Calculated properties

Task: estimate the DFT (r2SCAN) result for the Be_Ga–F_i complex in wurtzite GaN (charge 0, C1 symmetry, atom: the defect's Be, with 1 F and 3 N as neighbours).
Answer: largest wavenumber from the one-atom partial Hessian (rest of the lattice frozen) 669 cm-1, middle principal Einstein frequency of the atom with the rest of the lattice held fixed 617 cm-1 and single-atom vibrational frequency in the softest direction with all other atoms frozen 542 cm-1

Task: estimate the hybrid DFT (HSE06) result for the Zr_Si defect near the orthorhombic Hf0.5Zr0.5O2(100)/amorphous SiO2 interface (1.1 Å from interface 1 in a-SiO2, coordinated by 4 O) (remark: one site in one model; involves a charge at which the stack's own anions bond to each other; this method missed its lab check; includes rebonding).
Answer: ΔQ = (Σ mi ΔR_i²)^½ between charge states +2 and 0 12.3 amu^½ Å

Q: What does r²SCAN ΔSCF give for a Ga atom (neighbours O at 1.80, 1.85 and 1.90 Å; H at 1.66 Å; nearest metal Ga at 3.07 Å; 1.66 Å from the defect) at an O vacancy holding one H (charge +1; as H on metal; the missing O was bonded to 1 In and 2 Ga; nearest metals Ga at 1.7 Å, In at 2.2 Å, Ga at 2.4 Å, In at 3.2 Å and Ga at 3.6 Å) in amorphous oxide of In and Ga in the atomic ratio 1:2 (remark: not checked against measurements; a learned potential made the glass; without the cell's charged background, about 0.2 eV higher per unit of positive charge)?
A: The core-electron binding energy shift ΔCEBE of Ga 2p from the Ga mean in the defect-free film is 0.38 eV.

Q: What does r²SCAN on r²SCAN+rVV10 geometries give for reacted hexafluorobutadiene (inserted into a surface Ge-Si bond) on Si0.5Ge0.5(100) with OH and H coadsorbed at the Si and Ge sites, respectively, of every dimer, on alternate sides of the row (0.82 nm⁻² coverage) (remark: one random arrangement of the alloy; other products may be lower)?
A: The ΔVL on adsorption with respect to the adsorbate-free substrate is 0.29 eV.

Q: What does PBE0-D3(BJ) on r²SCAN+rVV10 geometries give for the reaction Si-O + HCl → Si-Cl + H-O of one molecule with one Si-O bond in amorphous SiO2 of low density (at one 1.62 Å bond picked as typical, with the attacked Si bonded to 4 O, and the leaving O to 2 Si at an angle of 123° to the bond) (remark: not checked against measurements; the glass is a bond-switching model)?
A: The energy of the unreacted molecule adjacent to the bond vs. the isolated molecule and guest-free glass is -0.36 eV.

Task: estimate the DFT (r2SCAN) result for an O atom (bonded to 2 Ga and 1 Zn; 2.02 Å from the defect) at interstitial H (charge +1; as a hydroxyl; nearest metals In at 2.6 Å, Zn at 2.7 Å, In at 2.8 Å, In at 2.8 Å and Ga at 2.9 Å) in amorphous In-Ga-Zn oxide (In:Ga:Zn = 5:1:6) (remark: such values missed their lab check; a learned potential made the glass).
Answer: ¹⁷O quadrupole coupling constant (C_Q) 4.50 MHz and quadrupole asymmetry parameter η 0.79

Task: estimate the rev-vdW-DF2 with HSE06 band edges result for interstitial Ar in HfZrO4 (P-1) (an ordered alloy, with the pure elements as reservoirs) (remark: a lower state may be missing; not checked against measurements).
Answer: defect formation energy E^f for a mid-gap Fermi level 6.13 eV and energetically most favorable charge state, Fermi level halfway between VBM and CBM 0.00 e

Q: What does HSE06 on r²SCAN geometries give for an O atom (bonded to 1 In and 2 Ga at 1.81 to 2.13 Å) in amorphous oxide of In and Ga in the atomic ratio 1:5 (non-defective cell, melt-quench realization 4) (remark: such values missed their lab check; a learned potential made the glass)?
A: The ¹⁷O quadrupole coupling constant (C_Q) is 4.92 MHz.

Task: estimate the r²SCAN+rVV10 result for the band of the Si-H stretch of SiH bonded to three Si (2 modes per cell) at the reacting site after the step Si-H* + CoCp2 → Si-C5H5* + CoH(C5H5) on Si(100)-(2×1):H with one H bonded to each Si of every dimer (1.2 nm² surface cell) (remark: the product may have lower forms).
Answer: harmonic vibrational frequency of the band's lowest mode 2179 cm-1 and harmonic vibrational frequency of the band's highest mode 2200 cm-1

Task: estimate the hybrid DFT (HSE06) result for an N vacancy with added F near the interface of Si3N4 on the polar faces of GaN (5.1 Å into the amorphous Si3N4 from interface 1, the Ga face, (0001), of GaN against Si3N4) (remark: one site in one model; includes a wider rearrangement of the stack; not checked against measurements).
Answer: binding energy of F referenced to interstitial F (4.7 Å into the amorphous Si3N4), Fermi energy at mid-gap of GaN, positive = bound 1.42 eV and Eb,F (positive if bound) w.r.t. interstitial F 4.7 Å into amorphous Si3N4 at EF = EC(GaN) -2.44 eV

Q: What does r²SCAN with HSE06 band edges give for a H_i center in Zn4SeS3 (P-43m, no. 215) (atomically ordered alloy) (remark: a lower state may be missing; the host's gap may be too narrow)?
A: The (-1/+1) CTL above the VBM is 1.89 eV and the (-1/+1) CTL below the CBM is 1.15 eV.

Q: What does transition-state theory on RPBE//r²SCAN+rVV10 give for the etch step (*N)2(*NH)Si(NH2) + HF(g) + HF(g) → (*N)2(*NH)SiF + HF(g) + NH3(g) (HF replacing NH2, with a second HF as the proton's relay) on β-Si3N4(0001) terminated with 6.0 NH2/nm² and 6.0 NH/nm² (1.50 nm² supercell) (remark: r2SCAN+rVV10 missed its lab check on barriers; a higher saddle may lie on the way; the saddle covers only a later part of the step)?
A: The log10 k_ads→TS (s⁻¹) at 25 °C, adsorbed state as reactant is -10.3, the log10 k_ads→TS (s⁻¹) at 250 °C, adsorbed state as reactant is -0.4 and the log10 k_ads→TS (s⁻¹) at 600 °C, adsorbed state as reactant is 4.9.

Task: estimate the r²SCAN+rVV10 result for a short-circuited metal-insulator-metal stack (metal: Al(111), insulator: wurtzite AlN(0001)) (8 cation planes thick, fcc Al strained to fit the film, abrupt single-domain model, polarized from bottom to top, with one N vacancy in the layer of cation plane 5 from the bottom, one per 58 Å², neutral cell) (remark: not checked against measurements; an electrode reconstructed).
Answer: defect formation energy of the vacancy (chemical potential from N2 at 0 K, no correction applied) 6.02 eV, number of electrons accepted from the defect by the atoms of the bottom electrode itself, from Bader charge analysis 0.26 and Bader electron transfer from the defect to the top electrode atoms -0.13

Q: What does harmonic transition-state theory on r²SCAN+rVV10//rev-vdW-DF2 give for the reaction ScCp3* + H* → ScCp2* + CpH* on Sc/Si-terminated ScSi(010) (axes c < a < b) (remark: the same calculation in rev-vdW-DF2 missed its lab check on barriers; the barrier may be far too high, as the path may not begin at the reactant's lowest pose; only an estimate, as no saddle converged)?
A: The log10 of the backward rate constant in site⁻¹ s⁻¹ at 300 °C and unit coverages is 4.8.

Q: What does PBEsol ΔSCF on r²SCAN+rVV10 geometries give for a C atom (in C3H9Si; bonded to 3 H and Si; C-Si 1.86 Å; one of 2 alike) of reacted SiHMe3 (split into C3H9Si (on Hf and O) and H (on Hf)) on bare monoclinic-phase HfO2 (001) substrate (0.95 nm⁻² coverage) (remark: not checked against measurements; the surface is metastable, as it has a lower form; other products may be lower)?
A: The core-level C 1s binding-energy shift (relative to C bonded to 3 H and Si in gaseous SiHMe3) is -0.32 eV.

Q: What does RPBE//rev-vdW-DF2 give for the reaction Si2H6* → 2 SiH3* on Ni/Si-terminated NiSi(111) precovered with 1.9 dmap per nm² (1.54 nm² cell, dmap: 1-dimethylamino-2-propoxide) (remark: not checked against measurements; an adsorbed state may be short-lived; the layer has a lower arrangement that the search missed)?
A: The reaction energy with each species adsorbed separately is -0.95 eV.

Task: estimate the PBEsol on HSE06 geometries result for Hf on La's site next to Zr on La's site in hexagonal La2O3 (P-3m1) (charge +1, spin 1/2, about Cs symmetry, nucleus: La with 7 O at 2.38 to 2.89 Å, 3.49 Å from the atom with the most spin, mean of 2 alike) (remark: this charge is never the stable one; the isotropic part lacks core polarization).
Answer: isotropic part of the ¹³⁹La hyperfine tensor 28.4 MHz and anisotropic ¹³⁹La hyperfine coupling constant b (A∥ = a + 2b) 6.11 MHz

Q: What does BEEF-vdW on rescaled rev-vdW-DF2 geometries give for interstitial fluorine just below the ruthenium (10-10) surface (weakest-bound of 7 F_ads per cell (10.1 nm⁻²) taken to its lowest-energy site with depth between 2.15 and 4.3 Å, the rest remaining F_ads) (remark: the same calculation in rev-vdW-DF2 missed its lab check on pure metals)?
A: The ΔE vs. F(ads) is 5.50 eV.

Q: What does r²SCAN on HSE06 geometries give for the O_N–Si_B complex in hexagonal BN (at the measured lattice, charge +1, spin 1/2, about Cs symmetry, nucleus: Si with 2 N at 1.68 Å and 1 O at 1.75 Å, part of the defect and with the most spin)?
A: The net unpaired spin inside the atomic Voronoi polyhedron is 0.583 electrons.

Q: What does DFT (r2SCAN) give for a Ga atom (with a share of the trapped electrons; neighbours O at 1.84, 1.89 and 1.92 Å; nearest metal Ga at 2.45 Å; 1.56 Å from the defect) at an O vacancy (charge 0; the missing O was bonded to 2 Ga and 1 Zn; nearest metals Ga at 1.6 Å, Ga at 1.6 Å, Zn at 2.3 Å, Ga at 2.9 Å and Ga at 3.2 Å) in amorphous oxide of Ga and Zn in the atomic ratio 5:1 (remark: not checked against measurements; a learned potential made the glass; with the core hole its sign may differ)?
A: The Ga 1s binding energy shift in the initial-state approximation, relative to the Ga mean in the pristine film is 0.14 eV and the initial-state ΔBE(Ga 1s) vs. the same atom without the defect is 0.09 eV.

Task: estimate the ωB97M-V//ωB97X-D3(BJ) result for gaseous ZrCl3(NiPr2) (name: trichloro(diisopropylamido)zirconium) (remark: not checked against measurements).
Answer: VIE 8.84 eV, IE_ad 8.26 eV, vertical electron affinity (VEA) 0.45 eV, electron affinity E(optimized neutral) − E(optimized anion) 1.08 eV and vertical electron detachment energy of the anion 1.62 eV

Task: estimate the hybrid DFT (HSE06) result for the Fe_Ga–Zn_Ga complex in beta-Ga2O3 (charge +1, spin 3/2, on the Ga site with 4 O at a mean 1.84 Å and the Ga site with 6 O at a mean 2.00 Å, about C1 symmetry, nucleus: Ga with 6 O at 1.91 to 2.11 Å, 3.09 Å from the atom with the most spin) (remark: the ground state is unsure).
Answer: ⁶⁹Ga quadrupole coupling constant 20.0 MHz, η 0.78, net unpaired spin inside the atomic Voronoi polyhedron 0.003 electrons, s contribution to the site's PAW-sphere spin magnetisation 0.002 electrons and atomic p spin population ρp (PAW sphere) 0.002 electrons

Task: estimate the RPBE ΔSCF on r²SCAN+rVV10 geometries result for a C atom (bonded to 2 H and O, and to Ti of the surface) of intact adsorbed HCHO on clean TiN(100) slab (0.86 nm⁻² coverage) (remark: its lab check passed, but had no case like this).
Answer: C 1s core-level binding energy (CLBE, Fermi-level reference, aligned to one measured peak) 284.36 eV

Q: What does r²SCAN ΔSCF give for the Be_Ga–Sn_Ga complex in zincblende GaAs (charge 0, atom: Sn with 4 As at 2.60 to 2.61 Å, part of the defect) (remark: such values missed their lab check, which had only other elements; one k-point can split like atoms by about 0.3 eV)?
A: The Sn 3d binding energy minus that of tin substituting for gallium in charge state +1 is -0.27 eV, the initial-state contribution to the Sn 3d core-level shift relative to substitutional Sn on the Ga site in charge state +1 is -0.27 eV and the Sn 3d XPS shift due to final-state effects (referenced to tin substituting for gallium in the +1 charge state) is 0.00 eV.

Task: estimate the PBEsol on HSE06 geometries result for the Zr_Al–Zr_Al complex in w-AlN (charge -1, spin 1/2, about Cs symmetry, nucleus: Al with 4 N at 1.83 to 1.90 Å, 3.25 Å from the atom with the most spin, mean of 2 alike).
Answer: quadrupole coupling constant CQ(²⁷Al) -3.16 MHz and net unpaired spin inside the atomic Voronoi polyhedron 0.005 electrons

Task: estimate the DFT-PBEsol result for the band of the Ge-O stretch of O bonded to Ge and Hf (mixed with the Hf-O stretch of O bonded to Ge and Hf; the lower in wavenumber of 2 such; one mode per cell) at the reacting site after the step O-H* + Hf(NMe2)4 → O-Hf(NMe2)3* + HNMe2 on Ge(100)-2×1 saturated with one OH and one H per dimer (OH groups aligned on one side of the row) (1.3 nm² surface cell) (remark: not checked against measurements; another conformer than in r2SCAN+rVV10; the product may have lower forms; rough, from few k-points).
Answer: in-plane IR intensity per cell (x + y) 33 km/mol

Q: What does harmonic transition-state theory on optB88-vdW//rev-vdW-DF2 give for the elementary step CCHC* → CHC* + C* over Rh(211) in the presence of 19.7 preadsorbed O* per nm² (supercell area of 1.07 nm²) (remark: the same calculation in rev-vdW-DF2 missed its lab check on clean surfaces' barriers; the surface itself rearranges; the layer rearranges into a higher form than its reference, and a lower one may exist; an adsorbed state may be short-lived; may include a further rebuilding of the surface)?
A: The log10 of the backward rate constant in site⁻¹ s⁻¹ at 300 °C and unit coverages is 0.5.

Task: estimate the DFT (r2SCAN) result for a Zn atom (neighbours O at 2.02, 2.05, 2.06 and 2.06 Å; H at 1.74 Å; nearest metal In at 2.99 Å; 1.74 Å from the defect) at interstitial H (charge -1; as H on metal; nearest metals Zn at 1.7 Å, In at 1.8 Å, In at 2.8 Å, In at 2.8 Å and Ga at 3.4 Å) in a-In–Ga–Zn–O with cation ratio In:Ga:Zn = 3:1:2 (remark: such values missed their lab check; a learned potential made the glass; usually not the lowest form at this charge).
Answer: C_Q (e²qQ/h) of ⁶⁷Zn 12.9 MHz and quadrupole asymmetry parameter η 0.82

Task: estimate the DFT (r2SCAN) result for Zn diffusion by exchange with a vacancy in Ti3SiC2 (P63/mmc, no. 194) (substitutional on the Si site, paired with V_Si) (remark: not checked against measurements).
Answer: impurity–vacancy binding energy (positive if attractive) -0.03 eV

Q: What does r²SCAN+rVV10 give for a gain peak (mostly the O-H stretch of hydrogen-bonded OH bonded to Al and In) in the infrared difference spectrum (after less before, reacting groups only, field normal to the surface, 20 cm-1 line width) of the step O-AlCl2* + H2O → O-AlCl(OH)* + HCl (earlier: AlCl3 monomer binds at O-H and loses Cl as HCl) on amorphous InGaZnO4 with 6.9 OH/nm² (1.2 nm² surface cell) (remark: such values missed their lab check in r2SCAN+rVV10; one small patch, and a learned potential made the glass; noisy force constants; the product may have lower forms)?
A: The harmonic frequency is 3307 cm-1.

Q: What does DFT-PBEsol give for a perovskite cell of 8 BaTiO3 units with co-substitution of 4 Ba by Na and 4 Ti by Ta (1 SQS, stress = 0, SG Cc, pseudocubic a ≤ b ≤ c) (remark: the same calculation in PBEsol on the r2SCAN+rVV10 structure missed its lab check)?
A: The optical dielectric constant along the a axis is 5.58, the optical dielectric constant along the b axis is 5.47 and the high-frequency dielectric constant along c is 5.47.

Task: estimate the harmonic transition-state theory on optB88-vdW//rev-vdW-DF2 result for the surface reaction AlH(CH3)Cl* → AlH(CH3)* + Cl* over η2-CuAl(001) (Al/Cu termination, b < c < a setting) (remark: the same calculation in rev-vdW-DF2 missed its lab check on barriers).
Answer: log10 of the forward rate constant in s⁻¹ at 200 °C 8.8, log10 of the forward rate constant in s⁻¹ at 300 °C 9.5, log10 of the forward rate constant in s⁻¹ at 400 °C 10.1, log10 of the backward rate constant in site⁻¹ s⁻¹ at 300 °C and unit coverages 8.6 and log10 of the reaction probability per incident gas molecule at 300 °C 0.0